Computed values

At the r²SCAN+rVV10 level, the reaction O-H* + POCl3 → O-POCl2* + HCl (first ligand exchange) on α-cristobalite SiO2(101) surface with 4.9 single silanol groups/nm² (in-plane supercell area of 1.63 nm²) (remark: charges from the smooth valence density) shows a transition-state Bader charge of the reacting oxygen atom of -1.50 e, a transition-state Bader charge of the reacting hydrogen atom of 0.67 e, a transition-state Bader charge of the reacting phosphorus atom of 3.00 e and a transition-state Bader charge of the reacting chlorine atom of -0.53 e.